According to r²SCAN+rVV10, the reaction SiH3CH3(g) + H* → SiH2CH3* + H2(g) (exchange with a surface group; the two bonds swap partners) at a surface Sn atom next to Ge on hydrogen-covered germanium (001) 2×1 surface (A = 2.56 nm² per surface cell) has a d(Si–Sn) at the TS (bond formed) of 3.25 Å, a d(H–H) at the TS (bond formed) of 0.88 Å, a d(Si–H) at the TS (bond cleaved) of 1.76 Å, a d(Sn–H) at the TS (bond cleaved) of 2.32 Å and a lower-bound estimate of the transition structure's imaginary frequency of 713 cm-1.